With r2SCAN shifted to the HSE06 gap, we obtain for RbCuPdF5 (space group No. 62) a photon energy at which the direct absorption coefficient reaches 1 μm⁻¹ of 3.10 eV, a theoretical onset–gap separation (E_onset − E_gap) of 0.05 eV, a photon energy at which the direct absorption coefficient reaches 10 μm⁻¹ of 3.96 eV, an absorption coefficient at 589 nm from direct transitions of 0.00 per μm and an ideal solar conversion efficiency of a 0.5 micron thick PV cell without phonon-assisted absorption of 3.1 %. Calculations on C6H7AuN4 (space group No. 2) with r2SCAN+rVV10 shifted to the HSE06 gap yield a photon energy at which the direct absorption coefficient reaches 1 μm⁻¹ of 4.76 eV, a theoretical onset–gap separation (E_onset − E_gap) of 0.05 eV, a photon energy at which the direct absorption coefficient reaches 10 μm⁻¹ of 4.93 eV, an absorption coefficient at 589 nm from direct transitions of 0.00 per μm and an ideal solar conversion efficiency of a 0.5 micron thick PV cell without phonon-assisted absorption of 0.0 %. Calculations on Cd2MnPaO6 (space group P-1) with r2SCAN+U shifted to the HSE06 gap yield a photon energy at which the direct absorption coefficient reaches 1 μm⁻¹ of 3.32 eV, a theoretical onset–gap separation (E_onset − E_gap) of 0.19 eV, a photon energy at which the direct absorption coefficient reaches 10 μm⁻¹ of 4.34 eV, an absorption coefficient at 589 nm from direct transitions of 0.00 per μm and an ideal solar conversion efficiency of a 0.5 micron thick PV cell without phonon-assisted absorption of 1.5 %. Calculations on C12H11BrO2 (space group P21) with r2SCAN+rVV10 shifted to the HSE06 gap yield a photon energy at which the direct absorption coefficient reaches 1 μm⁻¹ of 4.56 eV, a theoretical onset–gap separation (E_onset − E_gap) of 0.24 eV, a photon energy at which the direct absorption coefficient reaches 10 μm⁻¹ of 4.75 eV, an absorption coefficient at 589 nm from direct transitions of 0.00 per μm and an ideal solar conversion efficiency of a 0.5 micron thick PV cell without phonon-assisted absorption of 0.0 %. With r2SCAN+U shifted to the HSE06 gap, we obtain for Rb2NaMnO4 (space group No. 11) a photon energy at which the direct absorption coefficient reaches 1 μm⁻¹ of 3.67 eV, a theoretical onset–gap separation (E_onset − E_gap) of 0.03 eV, a photon energy at which the direct absorption coefficient reaches 10 μm⁻¹ of 3.78 eV, an absorption coefficient at 589 nm from direct transitions of 0.00 per μm and an ideal solar conversion efficiency of a 0.5 micron thick PV cell without phonon-assisted absorption of 0.6 %. Calculations on Pb2(CN2)Cl2 (space group No. 12) with r2SCAN shifted to the HSE06 gap+SOC yield a photon energy at which the direct absorption coefficient reaches 1 μm⁻¹ of 3.23 eV, a theoretical onset–gap separation (E_onset − E_gap) of 0.31 eV, a photon energy at which the direct absorption coefficient reaches 10 μm⁻¹ of 3.57 eV, an absorption coefficient at 589 nm from direct transitions of 0.00 per μm and an ideal solar conversion efficiency of a 0.5 micron thick PV cell without phonon-assisted absorption of 3.0 %. With r2SCAN shifted to the HSE06 gap, we obtain for MgScGaS4 (space group No. 62) a photon energy at which the direct absorption coefficient reaches 1 μm⁻¹ of 3.14 eV, a theoretical onset–gap separation (E_onset − E_gap) of 0.27 eV, a photon energy at which the direct absorption coefficient reaches 10 μm⁻¹ of 3.74 eV, an absorption coefficient at 589 nm from direct transitions of 0.00 per μm and an ideal solar conversion efficiency of a 0.5 micron thick PV cell without phonon-assisted absorption of 3.3 %. With r2SCAN shifted to the HSE06 gap, we obtain for Na2BaSi2O6 (space group P21) a photon energy at which the direct absorption coefficient reaches 1 μm⁻¹ of 6.67 eV, a theoretical onset–gap separation (E_onset − E_gap) of 0.60 eV, a photon energy at which the direct absorption coefficient reaches 10 μm⁻¹ of 7.45 eV, an absorption coefficient at 589 nm from direct transitions of 0.00 per μm and an ideal solar conversion efficiency of a 0.5 micron thick PV cell without phonon-assisted absorption of 0.0 %. Calculations on GdY3Fe4O12 (space group No. 6) with r2SCAN+U shifted to the HSE06 gap yield a photon energy at which the direct absorption coefficient reaches 1 μm⁻¹ of 3.73 eV, a theoretical onset–gap separation (E_onset − E_gap) of 0.08 eV, a photon energy at which the direct absorption coefficient reaches 10 μm⁻¹ of 3.94 eV, an absorption coefficient at 589 nm from direct transitions of 0.00 per μm and an ideal solar conversion efficiency of a 0.5 micron thick PV cell without phonon-assisted absorption of 0.5 %. Calculations on C15H22AlNO (space group P-1) with r2SCAN+rVV10 shifted to the HSE06 gap yield a photon energy at which the direct absorption coefficient reaches 1 μm⁻¹ of 4.11 eV, a theoretical onset–gap separation (E_onset − E_gap) of 0.03 eV, a photon energy at which the direct absorption coefficient reaches 10 μm⁻¹ of 4.17 eV, an absorption coefficient at 589 nm from direct transitions of 0.00 per μm and an ideal solar conversion efficiency of a 0.5 micron thick PV cell without phonon-assisted absorption of 0.0 %. Calculations on LiSrAuS2 (space group P2/c) with r2SCAN shifted to the HSE06 gap yield a photon energy at which the direct absorption coefficient reaches 1 μm⁻¹ of 3.56 eV, a theoretical onset–gap separation (E_onset − E_gap) of 0.56 eV, a photon energy at which the direct absorption coefficient reaches 10 μm⁻¹ of 3.75 eV, an absorption coefficient at 589 nm from direct transitions of 0.00 per μm and an ideal solar conversion efficiency of a 0.5 micron thick PV cell without phonon-assisted absorption of 1.1 %. With r2SCAN+U+rVV10 shifted to the HSE06 gap, we obtain for Cs2NaCrCl6 (space group No. 164) a photon energy at which the direct absorption coefficient reaches 1 μm⁻¹ of 4.38 eV, a theoretical onset–gap separation (E_onset − E_gap) of 0.19 eV, a photon energy at which the direct absorption coefficient reaches 10 μm⁻¹ of 4.62 eV, an absorption coefficient at 589 nm from direct transitions of 0.00 per μm and an ideal solar conversion efficiency of a 0.5 micron thick PV cell without phonon-assisted absorption of 0.0 %. Calculations on KCrO3F (space group P1) with r2SCAN shifted to the HSE06 gap yield a photon energy at which the direct absorption coefficient reaches 1 μm⁻¹ of 4.32 eV, a theoretical onset–gap separation (E_onset − E_gap) of 0.03 eV, a photon energy at which the direct absorption coefficient reaches 10 μm⁻¹ of 4.42 eV, an absorption coefficient at 589 nm from direct transitions of 0.00 per μm and an ideal solar conversion efficiency of a 0.5 micron thick PV cell without phonon-assisted absorption of 0.0 %. Calculations on RbAuF2 (space group P63/mmc) with r2SCAN shifted to the HSE06 gap+SOC yield a photon energy at which the direct absorption coefficient reaches 1 μm⁻¹ of 5.44 eV, a theoretical onset–gap separation (E_onset − E_gap) of 1.15 eV, a photon energy at which the direct absorption coefficient reaches 10 μm⁻¹ of 5.57 eV, an absorption coefficient at 589 nm from direct transitions of 0.00 per μm and an ideal solar conversion efficiency of a 0.5 micron thick PV cell without phonon-assisted absorption of 0.0 %. With r2SCAN+rVV10 shifted to the HSE06 gap, we obtain for CsCuZnS2 (space group No. 67) a photon energy at which the direct absorption coefficient reaches 1 μm⁻¹ of 3.48 eV, a theoretical onset–gap separation (E_onset − E_gap) of 0.29 eV, a photon energy at which the direct absorption coefficient reaches 10 μm⁻¹ of 4.20 eV, an absorption coefficient at 589 nm from direct transitions of 0.00 per μm and an ideal solar conversion efficiency of a 0.5 micron thick PV cell without phonon-assisted absorption of 1.6 %. Calculations on C12H9FOS2 (space group P21) with r2SCAN+rVV10 shifted to the HSE06 gap yield a photon energy at which the direct absorption coefficient reaches 1 μm⁻¹ of 3.15 eV, a theoretical onset–gap separation (E_onset − E_gap) of 0.02 eV, a photon energy at which the direct absorption coefficient reaches 10 μm⁻¹ of 3.20 eV, an absorption coefficient at 589 nm from direct transitions of 0.00 per μm and an ideal solar conversion efficiency of a 0.5 micron thick PV cell without phonon-assisted absorption of 2.4 %.